Calculations on the reaction AlMe2(OiPr) → AlC4H10O* + CH3* (AlMe2(OiPr) = isopropoxodimethylaluminium) on amorphous SiO2 with 4.1 OH per nm² (1.45 nm² cell) with rev-vdW-DF2//r2SCAN+rVV10 (remark: r2SCAN+rVV10 missed its lab check on barriers; one patch of a glass that a learned potential made; the adsorbed and transition states count from slightly different forms of the surface; the slab has a lower form) yield an activation barrier (from the adsorbed state) of 3.55 eV.